| formula | space group | case | theory | remark | result | observed |
|---|---|---|---|---|---|---|
| HfTaFe4 | P63mc | - | DFT-PBEsol | - | net magnetic moment μ 0.95 μ_B/atom | - |
| rhombohedral InAg₃O₂ | R3̄m | - | DFT-PBE | - | bulk elastic modulus 42 GPa | - |
| wurtzite BeO | - | +3.38% shear, axes [0001] and [112̄0] | Tersoff (force field) | - | E(ε) − E(0) 4.315 meV atom⁻¹; shearing stress (τ) 5.489 GPa | - |
| monoclinic ZnV₂O₆ | C2 | +0.75% (001) biaxial strain | MACE-MPA-0 (machine-learned potential) | - | volume 15.0 Å³ per atom | - |
| rhombohedral ScTiO₃ | R3̄c | in the ScYO₃ lattice | DFT-PBE | - | net magnetic moment μ 0.20 μ_B/atom | - |
| Ca3Fe3Sb4 | Fdd2 | - | DFT-PBE | - | formation enthalpy -0.27 eV per atom | - |
| B2 CoAl | - | - | DFT-r2SCAN | doubtful: it includes the strain energy of another functional's geometry | formation enthalpy -0.56 eV per atom | formation enthalpy -26.4 kcal/mol (298 K) |
| marcasite-type RuP2 | Pnnm | - | PET-MAD-S 1.6+D3(BJ) (machine-learned potential) | - | Hill shear modulus 129.2 GPa; VRH-averaged elastic modulus E 300.4 GPa; Poisson's ratio (Hill) 0.162; polycrystalline longitudinal sound velocity 7.139 km s⁻¹; polycrystalline shear wave velocity 4.532 km s⁻¹; Debye temperature Θ_D from the average sound velocity 610.7 K | - |
| rhombohedral AlGaF₆ | R3̄ | - | DFT-PBE | - | computed E_g (direct) 5.766 eV | - |
| tetragonal Pb₂ZrTiO₆ | P4/mmm | - | DFT-PBEsol | doubtful: the differences between the cells may be largely numerical noise or rounding | average electron effective mass 0.77 m₀ | - |
| hexagonal VFeGe | P6̄2m | - | DFT-r2SCAN | - | mean density of states in a window of roughly ±0.2 eV centred on E_F 0.565 states/eV per atom; degree of spin polarisation around E_F 26.35 %; largest local spin magnetic moment μ_spin 1.873 μB | - |
| orthorhombic Zn₂CdO₃ | Cmc2₁ | +1% (001) biaxial strain | PET-OMat-S+D3(BJ) (machine-learned potential) | - | softest optical mode frequency at q = 0 (negative if unstable) 74.66 cm^-1 | - |
| orthorhombic GaIn₂As₃ | Cmcm | - | DFT-PBEsol | - | unit cell dimension a 4.360 angstrom; b lattice parameter 24.56 angstrom; lattice parameter c 5.686 angstrom; D_calc 5.718 g cm⁻³; ⟨d_NN⟩ 2.580 angstrom; minimum distance from In to its nearest neighbors 2.676 angstrom | - |
| tetragonal Sr₂RuTiO₆ | P4/mmm | +0.8% (001) biaxial strain | DFT-PBE | doubtful | net magnetic moment μ 0.07 μ_B/atom | - |
| TaNbN | P3m1 | - | DFT-PBE | - | mean density of states in a window of roughly ±0.2 eV centred on E_F 0.400 states/eV per atom; mean magnitude of the group velocity on the Fermi surface 6.224 10⁵ m/s | - |
| anatase (TiO₂) | - | - | DFT (LDA) | - | softest optical mode frequency at q = 0 (negative if unstable) 153.2 cm^-1 | - |